DFT results

Q: What does HSE06 give for tetragonal platinum(II) oxide (using the PdO cell parameters)?
A: The computed band gap is 0.89 eV.
Experimentally, PtO (phase not stated) has a band gap of 1.3 eV (anodic passive film on the metal).

Q: What does PBEsol give for ordered ZnS0.625Se0.375 (space group P3m1, #156) (-1% strain applied along the [1-100] axis)?
A: The computed band gap is 1.36 eV.